First-principles data

formula; case; method; remark; vertical (Franck–Condon) transition level from charge state -1 to -2, above EV of Ge [eV]; E(q = -2, geometry of q = -1) − E(q = -2, relaxed geometry) [eV]; vertical (Franck–Condon) transition level from charge state -2 to -1, above EV of Ge [eV]; E(q = -1, geometry of q = -2) − E(q = -1, relaxed geometry) [eV]; mass-weighted atomic displacement on charge capture or emission, ΔQ (-1/-2) [amu^½ Å]
a Ge vacancy near the interface of HfO2 on Ge(001); 1.8 Å into the Ge from interface 1, the upper (001) face of Ge against HfO2, at a site bonded to 4 Ge; hybrid DFT (HSE06); "one site in one model; a metastable level; includes a wider rearrangement of the stack; not converged with the cell's size; this method missed its lab check"; 0.83; 0.48; 0.15; 0.20; 4.4